At the DD-PBE0 on HSE06 geometries level, the Y$_{Al}$–V$_{O}$ pair in alpha-aluminium oxide (charge -1, spin 1/2, about C1 symmetry, nucleus: Al with 5 O at 1.87 to 2.05 Å, 3.03 Å from the atom with the most spin) (remark: the isotropic part lacks core polarization) shows an isotropic ²⁷Al hyperfine coupling a of -92.7 MHz and an axial ²⁷Al hyperfine coupling b (A∥ = a + 2b) of -3.66 MHz. At the harmonic transition-state theory on r2SCAN+rVV10//rev-vdW-DF2 level, the reaction Si3H8* → SiH3SiH2* + SiH3* on Si-terminated PtSi(011) (axes b < a < c) precovered with 5.1 F per nm² (1.58 nm² cell) (remark: the same calculation in rev-vdW-DF2 missed its lab check on clean surfaces' barriers; it may split as it lands; the barrier may be too high, as the path starts above the reactants' lowest state; the surface itself rearranges; the layer rearranges into a higher form than its reference, and a lower one may exist) shows a log10 of the forward rate constant in s⁻¹ (200 °C) of -26.7, a log10 of the forward rate constant in s⁻¹ (300 °C) of -19.7 and a log10 of the forward rate constant in s⁻¹ (400 °C) of -14.8. According to GGA-PBEsol, polar orthorhombic (space group No. 29) ZrO$_{2}$ with La on 6.25% of cation sites, compensating V_O on 1.56% and uncompensated V_O on 3.12% of O sites (stress-free, one quasi-random Zr30La2O61 cell, uniform polarization reversal with the polar and spacer layers swapping roles) (remark: not checked against measurements; an electronic state is unsure) has an energy of the reversed state relative to the start, with the dopants left in place of 25.3 meV per formula unit and a spontaneous polarization (half the charge switched along c) of 48.5 μC/cm². According to r2SCAN+rVV10//rev-vdW-DF2, the Si-terminated HfSi(210) slab with HBr adsorbed (bulk axes b < c < a) (remark: the same calculation in rev-vdW-DF2 missed its lab check) has an adsorption energy (negative if bound) of -0.65 eV.